DFT results

Crystal & Case & Functional & Remark & Result \\
\hline
interstitial O near the interface of HfSiO4 on Si(001) & 0.5 Å into the Si from interface 2, the lower (001) face of Si against HfSiO4, bonded to 3 Si at charge +2, bonded to 2 Si at charge -2 & r²SCAN & one site in one model; one charge is only metastable; not converged with the cell's size; its depth differs with its charge; the same calculation in HSE06 missed its lab check & +2/+1 trap level above the silicon valence band edge -0.02 eV; +2/0 trap level above the silicon valence band edge -1.30 eV; +1/0 trap level above the silicon valence band edge -2.57 eV \\
interstitial hydrogen near the Si₃N₄/Si(111) heterointerface & 2.4 Å into the Si from interface 2, bonded to 1 Si at charge +1, bonded to 1 Si at charge -1 & HSE & one site in one model; one charge is only metastable; this method missed its lab check & +1/0 trap level above the silicon valence band edge 1.74 eV; trap depth below the Si conduction band, +1/0 transition -0.62 eV; trap energy E_T − E_V for the +1/0 transition, with respect to the a-Si₃N₄ valence band 3.07 eV; energy from the +1/0 transition level up to the amorphous Si₃N₄ CBM 1.37 eV; +1/-1 trap level above the silicon valence band edge 1.38 eV; trap depth below the Si conduction band, +1/-1 transition -0.25 eV \\
Si vacancy near the Si₄O₅N₂/Si(001) interface & 3.4 Å into the Si from interface 1, at a site bonded to 4 Si & r²SCAN & one site in one model; one charge is only metastable; a nearby site is lower; a lower state of another sort isn't counted; the same calculation in HSE06 missed its lab check & +2/+1 trap level above the silicon valence band edge -0.25 eV \\
interstitial H near the interface of SiO2 on Si(001) (model 2) & 7.0 Å into the Si from interface 2, bonded to 2 Si at charge +1, bonded to 1 Si at charge -1 & TASK & one site in one model; a metastable level in HSE06; the same calculation in HSE06 missed its lab check & +1/0 trap level above the silicon valence band edge 0.62 eV \\
O vacancy near the interface of Hf₀.₅Zr₀.₅O₂/SiO₂ on the (001) surface of Si & 0.9 Å into the amorphous SiO2 from interface 2, the first interface of SiO2 with Hf0.5Zr0.5O2, at a site bonded to 1 Si + 1 Zr & HSE & one site in one model; a metastable level; this method missed its lab check & +1/0 trap level above the silicon valence band edge 0.02 eV; trap depth below the Si conduction band, +1/0 transition 1.11 eV; trap energy E_T − E_V for the +1/0 transition, with respect to the a-SiO₂ valence band 3.56 eV; energy from the +1/0 transition level up to the amorphous SiO₂ CBM 3.91 eV; trap energy E_T − E_V for the +1/0 transition, with respect to the a-Hf₀.₅Zr₀.₅O₂ valence band 3.12 eV; energy from the +1/0 transition level up to the amorphous Hf₀.₅Zr₀.₅O₂ CBM 2.19 eV \\